Computed values

At the r²SCAN level, the (701) surface of Li4BaPd2 [P42/mnm] shows a WF of 2.57 eV.
At the r²SCAN level, a (112) slab of RhFe6Ge [No. 123] shows a WF of 4.68 eV.
At the r2SCAN+rVV10 level, the (100) surface of Ta2NiSe7 [C2/m] (no spin) shows a WF of 5.15 eV.
At the r²SCAN level, the (101) surface of ScPdGa [Pnma] shows a WF of 3.73 eV.
At the r²SCAN level, a (001) slab of ZnNi5Fe4 [No. 47] shows a WF of 4.53 eV.
At the r²SCAN level, a (110) slab of Fe4ZrY [No. 216] shows a WF of 3.69 eV.
According to r²SCAN, the (10-12) surface of ErFe4B [P6/mmm] has a WF of 4.10 eV.
According to r²SCAN, a (100) slab of SnCoMn2 [No. 44] has a WF of 3.90 eV.
At the r²SCAN level, a (112) slab of Mo4Ta [No. 139] shows a WF of 4.20 eV.
According to r²SCAN, the (010) surface of Rb2Au4Cd5 [Fmmm] has a WF of 2.60 eV.
According to r2SCAN+rVV10, a (102) slab of InZr3 [No. 123] has a WF of 4.30 eV.
According to r2SCAN+rVV10, a (131) slab of Rb2Sb3Te6 [No. 12] has a WF of 4.44 eV.